Computed values

formula & space group & system & functional & work of adhesion to Au(111) by r2SCAN+rVV10 [J/m²] \\
\hline
LaCuO$_3$ & Pbcm & partner: Au(111) & r2SCAN+rVV10 & 0.89 \\